Calculated properties

* clean (110) surface of RuAl, surface Al atom (bonded to 6 Ru and 4 Al, and to I of the adsorbate; level with the adsorbate-free surface's top heavy atom) beside reacted SiH2I2 (split into SiH (on Ru), H (on Ru), I (on Ru) and I (on Al and Ru)), at a coverage of 1.00/nm²: r2SCAN+rVV10 (remark: other products may be lower) shortest bond length Al-Ru 2.54 Å, longest bond length Al-Ru 2.62 Å, shortest bond length Al-Al 2.92 Å, longest bond length Al-Al 2.97 Å, bond length Al-I (to the adsorbate) 2.98 Å